DFT results

gaseous La2(C4H14NSi2)6 in the saturated vapor over solid La2(C4H14NSi2)6 (C4H14NSi2 has SMILES C[SiH](C)[N-][SiH](C)C), molecular crystal, SG P1̄, 2 f.u./primitive cell
functional: rev-vdW-DF2
remark: this method missed its lab check on differences between like compounds; melting and decomposition are ignored; this method overstates metal-organics' vapor pressures, on average over tenfold; this functional's sublimation energies depend on the pseudopotentials
y_i at T_sat(1 Torr): 7.5e-06

gaseous Mg4(OiPr)4(Me)4 in the saturated vapor over solid Mg4(OiPr)4(Me)4, molecular crystal, SG P2/c, 2 f.u./primitive cell
functional: PBE0-D4//rev-vdW-DF2
remark: the same calculation in rev-vdW-DF2 missed its lab check on differences between like compounds; melting and decomposition are ignored; this method overstates metal-organics' vapor pressures, on average over tenfold
y_i at T_sat(1 Torr): 1

gaseous HfC17H35NO5 in the saturated vapor over solid Hf2(C8H14NO2)2(OiPr)6 (C8H14NO2 has SMILES COCCN=C(C)C=C(C)[O-]), molecular crystal, SG P1̄, 1 f.u./primitive cell, hypothetical structure modeled on the Zr analog
functional: PBE0-D4//rev-vdW-DF2
remark: the same calculation in rev-vdW-DF2 missed its lab check on differences between like compounds; melting and decomposition are ignored; this method overstates metal-organics' vapor pressures, on average over tenfold
y_i at T_sat(1 Torr): 0.66

gaseous Ti2(iPr-amd)2Cl6 in the saturated vapor over solid Ti2(iPr-amd)2Cl6, molecular crystal, SG P21/c, 2 f.u./primitive cell
functional: rev-vdW-DF2
remark: this method missed its lab check on differences between like compounds; melting and decomposition are ignored; this method overstates metal-organics' vapor pressures, on average over tenfold; this functional's sublimation energies depend on the pseudopotentials
y_i at T_sat(1 Torr): 1.3e-09